DFT results

compound & case & theory & remark & ⁶⁷Zn quadrupole coupling C_Q (eQV_zz/h) [MHz] \\
\hline
melt-quenched amorphous InGaZnO$_{4}$ (quench rate 270 K/ps) & Zn atom (bonded to 4 O; to 3 O without the defect; 3.68 Å from the defect) at interstitial H (charge -1; as a hydroxyl; nearest metals Zn at 2.4 Å, Ga at 2.4 Å, Ga at 2.8 Å, Ga at 3.4 Å and Ga at 3.6 Å) & LAK on r2SCAN geometries & such values missed their lab check; a learned potential made the glass; metals trap two of the electrons, and in HSE06 such forms are almost never as stable as charge +1; includes a lasting rearrangement of the glass & 42.3 \\
In-Zn-O in the amorphous phase (In:Zn at. ratio 1:3) & Zn atom (bonded to 4 O; 3.83 Å from the defect) at an O vacancy (charge 0; the missing O was bonded to 1 In and 3 Zn; nearest metals Zn at 1.6 Å, Zn at 1.8 Å, In at 1.9 Å, Zn at 3.1 Å and Zn at 3.2 Å) & HSE06 on r2SCAN geometries & such values missed their lab check; a learned potential made the glass; it may ionize in a larger cell; the sign means little, as η is near 1 & 27.3 \\